First-principles data

nickel monosilicide (NiSi) (Pnma), free-standing (001) slab, 1.11 nm thick,, 16 atomic layers, both faces Si-terminated and cut 0.59 Å above the next Ni layer, with 5.9 H atoms/nm² adsorbed in an ordered layer on the top face by r2SCAN meta-GGA => H height above the topmost atom of the film 1.43 Å, shortest H(ads)–Si interatomic distance 1.50 Å